DFT results

Crystal & Symmetry & Case & Theory & Remark & Result \\
\hline
Ga₂S₂Te & I4₁md & carbon substitutional on gallium, 1 in every 16 substituted & r2SCAN+rVV10 & - & total spin moment ms of the cell 1 μB; maximum site-projected spin moment 0.277 μB \\
pyrite-type MgO₂ & - & boron substitutional on oxygen, B doping level: 6.25% & LAK & - & total spin moment ms of the cell 1 μB; maximum site-projected spin moment 0.120 μB \\
Mg₂TiO₄ & Pbam & neutral titanium monovacancy, cell size N_atoms = 28 & optPBE-vdW & - & total spin moment ms of the cell 3.938 μB; maximum site-projected spin moment 0.550 μB \\
ordered Ga₀.₈₇₅Al₀.₁₂₅P & Pm & neutral interstitial hydrogen atom, cell size N_atoms = 32 & PBEsol & doubtful: the moment doesn't fit the electron count, so bands are partly filled on this k-mesh & total spin moment ms of the cell 0.845 μB; maximum site-projected spin moment 0.046 μB \\
ordered Rb₀.₅K₀.₅PbI₃ & R3 & neutral interstitial potassium, cell size N_atoms = 30 & r2SCAN+rVV10 & doubtful & total spin moment ms of the cell 0.333 μB; maximum site-projected spin moment 0.044 μB \\
α-Si3N4 & P31c & Re substituting for Si (site 1 of 2), 1 in 12 & r2SCAN+D3(BJ)-ATM & - & total spin moment ms of the cell 1 μB; maximum site-projected spin moment 0.390 μB \\
TiIr₂Co₃Al₂ & P-4m2 & neutral cobalt monovacancy (14-fold site), cell size N_atoms = 32 & r²SCAN & doubtful & total spin moment ms of the cell 16.97 μB \\
YVO4 & I41/amd & Rh substituting for Y, 1 in 6 & mBEEF & - & total spin moment ms of the cell 4 μB; maximum site-projected spin moment 2.849 μB \\
RbCrS₂O₈ & P-3 & vanadium substitutional on sulfur, 1 in every 6 substituted & PBEsol+U & - & total spin moment ms of the cell 8 μB; maximum site-projected spin moment 2.739 μB \\
RbFe₂Te₃ & C222₁ & cobalt substitutional on iron, 1 in every 8 substituted & HSE06 & - & total spin moment ms of the cell 1 μB; maximum site-projected spin moment 3.621 μB \\
NiAs-type TiSe & P63/mmc & Cr substituting for Ti, 1 in 18 & HSE06 & - & total spin moment ms of the cell 0.086 μB; maximum site-projected spin moment 3.969 μB \\
HP2-SiS₂ & P2₁/c & gold substitutional on silicon (site 3 of 3), 1 in every 12 substituted & PBEsol & - & total spin moment ms of the cell 1 μB; maximum site-projected spin moment 0.176 μB \\
WO3 & P-421m & Fe substituting for W, 1 in 8 & vdW-DF-cx & - & total spin moment ms of the cell 3.999 μB; maximum site-projected spin moment 1.834 μB \\
NaLa₂RuO₆ & P2₁/c & barium substitutional on lanthanum, 1 in every 8 substituted & GAM & not the ground state & total spin moment ms of the cell 11 μB; maximum site-projected spin moment 1.941 μB \\
LiVN₂ & I-42d & neutral lithium monovacancy, cell size N_atoms = 40 & PBEsol & doubtful & total spin moment ms of the cell 0.374 μB; maximum site-projected spin moment 0.027 μB \\
RbGdTe4 & P4/nbm & Zr substituting for Gd, 1 in 4 & HSE06 & doubtful & total spin moment ms of the cell 21.5 μB; maximum site-projected spin moment 6.912 μB \\
Zr6MnS2 & P31m & neutral Ar interstitial, 27-atom cell & HISS & doubtful & total spin moment ms of the cell 5.741 μB \\
ilmenite-type NiTiO₃ & - & gallium substitutional on titanium, 1 in every 8 substituted & PBEsol & not the ground state & total spin moment ms of the cell 15 μB; maximum site-projected spin moment 1.481 μB \\
rock-salt MgSe & - & germanium substitutional on selenium, 1 in every 27 substituted & HSE12 & - & total spin moment ms of the cell 2 μB; maximum site-projected spin moment 0.595 μB \\
galena (PbS) & Fm-3m & neutral interstitial lead, cell size N_atoms = 32 & r²SCAN & doubtful & total spin moment ms of the cell 0.426 μB; maximum site-projected spin moment 0.043 μB \\
BaFeS₂O₈ & P-3 & neutral interstitial iron, cell size N_atoms = 36 & r²SCAN & - & total spin moment ms of the cell 16 μB; maximum site-projected spin moment 3.554 μB \\
D019 Fe3Sn & P63/mmc & Pt substituting for Sn, 1 in 6 & PBEsol & doubtful & total spin moment ms of the cell 39.01 μB \\
LiNbO3-type ZnTiO₃ & R3c & magnesium substitutional on titanium, Mg doping level: 12.5% & PBEsol & - & total spin moment ms of the cell 1.931 μB; maximum site-projected spin moment 0.145 μB \\
RbCl & R3m & selenium substitutional on chlorine (site 2 of 2), 1 in every 14 substituted & TASK & - & total spin moment ms of the cell 0.994 μB \\
1T-PtS₂ & - & iron substitutional on platinum, Fe doping level: 11.1% & rVV10 & doubtful: the moment doesn't fit the electron count, so bands are partly filled on this k-mesh & total spin moment ms of the cell 1.481 μB; maximum site-projected spin moment 1.230 μB \\
ZrF₄ & I4₁/amd & tantalum substitutional on zirconium, 1 in every 8 substituted & PBEsol & - & total spin moment ms of the cell 1 μB; maximum site-projected spin moment 0.507 μB \\
K₂Mn₃S₄ & P2/c & neutral potassium monovacancy (site 2 of 2), cell size N_atoms = 36 & PBEsol & not the ground state & total spin moment ms of the cell 59 μB; maximum site-projected spin moment 4.170 μB \\
Cs2Te3 & Immm & neutral Te vacancy (4-fold site), 35-atom cell & mTASK & doubtful: the moment doesn't fit the electron count, so bands are partly filled on this k-mesh & total spin moment ms of the cell 1.136 μB; maximum site-projected spin moment 0.068 μB \\
La₃CrAlS₇ & P6₃ & chlorine substitutional on sulfur (site 1 of 3), 1 in every 14 substituted & PBEsol & doubtful: the moment doesn't fit the electron count, so bands are partly filled on this k-mesh & total spin moment ms of the cell 7.5 μB; maximum site-projected spin moment 2.961 μB \\
Ca₂RuAgO₆ & R3 & strontium substitutional on calcium (site 1 of 2), 1 in every 14 substituted & LDA & - & total spin moment ms of the cell 6.999 μB; maximum site-projected spin moment 0.876 μB \\
NaZnAsO₄ & I-4 & antimony substitutional on zinc, 1 in every 5 substituted & LDA & - & total spin moment ms of the cell 1 μB; maximum site-projected spin moment 0.271 μB \\
B₅P₂AsSb₂ & R3m & tin substitutional on antimony (site 2 of 2), 1 in every 6 substituted & mBEEF & doubtful & total spin moment ms of the cell 0.200 μB; maximum site-projected spin moment 0.024 μB \\